Computed values

O-deficient site (V_O) with 2 F added, close to the a-HfO2/a-In3GaZn2O8 interface, 0.5 angstroms inside the In3GaZn2O8 (amorphous) from interface 1; DFT (r2SCAN) (remark: one site in one model; not checked against measurements); binding energy (positive if bound) relative to 2 free F atoms (charge 0 before and after) 10.13 eV; binding energy (positive if bound) relative to 2 free F atoms (Fermi level at the CBM of amorphous In3GaZn2O8) 10.13 eV
V_O–2F complex near the a-Al2O3/bixbyite In2O3(001) interface, 1.2 angstroms inside the Al2O3 (amorphous) from interface 1; hybrid DFT (HSE06) (remark: one site in one model; a lower structure may be missing; not checked against measurements); binding energy (positive if bound) relative to 2 free F atoms (Fermi level at the VBM of bixbyite In2O3) 3.57 eV; binding energy (positive if bound) relative to 2 free F atoms (Fermi level at mid-gap of bixbyite In2O3) 6.17 eV; binding energy (positive if bound) relative to 2 free F atoms (Fermi level at the CBM of bixbyite In2O3) 8.77 eV
O-deficient site (V_O) with 2 F added, close to the a-Al2O3/a-InGaZnO4 interface, 2.0 angstroms inside the Al2O3 (amorphous) from interface 1; HISS (remark: one site in one model; a lower structure may be missing; not checked against measurements); binding energy (positive if bound) relative to 2 free F atoms (Fermi level at the VBM of amorphous InGaZnO4) 3.56 eV; binding energy (positive if bound) relative to 2 free F atoms (Fermi level at mid-gap of amorphous InGaZnO4) 7.11 eV; binding energy (positive if bound) relative to 2 free F atoms (Fermi level at the CBM of amorphous InGaZnO4) 10.67 eV
an O vacancy with added 2 F near the interface of amorphous SiO2 on amorphous InGaZnO4 (model 2), 1.7 Å into the amorphous SiO2 from interface 1; HISS (remark: one site in one model; includes a wider rearrangement of the stack; not checked against measurements); binding energy (positive if bound) relative to 2 free F atoms (Fermi level at the VBM of amorphous InGaZnO4) 6.30 eV; binding energy (positive if bound) relative to 2 free F atoms (Fermi level at mid-gap of amorphous InGaZnO4) 9.85 eV